* La3Pd2B2N3 in I4/mmm: DFT-r2SCAN free-carrier plasma frequency 4.04 eV, √⟨v_F²⟩ 5.02 ×10⁵ m/s, product of electrical resistivity ρ and carrier mean free path λ 16.1 ×10⁻¹⁶ Ω m², smallest intraband plasma frequency 3.12 eV, largest principal plasma frequency 4.42 eV, resistivity–mean free path product along the best axis 12.9 ×10⁻¹⁶ Ω m²
* orthorhombic Sc₅HfAl₆ in Immm: DFT-r2SCAN free-carrier plasma frequency 3.02 eV, √⟨v_F²⟩ 3.87 ×10⁵ m/s, product of electrical resistivity ρ and carrier mean free path λ 22.9 ×10⁻¹⁶ Ω m², smallest intraband plasma frequency 2.75 eV, largest principal plasma frequency 3.18 eV, resistivity–mean free path product along the best axis 21.2 ×10⁻¹⁶ Ω m²